First-principles data

Within PBEsol, tetragonal yttrium oxychloride [P4/nmm, tetragonal] is found to have a calculated smallest direct gap of 4.857 eV.